First-principles data

formula	system	method	remark	A_iso(¹³C) [MHz]	¹³C anisotropic hyperfine parameter b (A∥ = a + 2b) [MHz]	N↑ − N↓ in the atom's Voronoi cell [electrons]	s-orbital spin population in the atom's PAW sphere [electrons]	local p-channel spin population (PAW-sphere projection) [electrons]
baddeleyite-type hafnia	C_O-W_Hf complex, charge +1, spin 1/2, on the O site with 4 Hf at a mean 2.20 Å, about C1 symmetry, nucleus: C with 1 W at 1.91 Å and 3 Hf at 2.33 to 2.44 Å, part of the defect and with the most spin	HSE06	this charge is never the stable one	38.3	55.7	0.686	0.017	0.344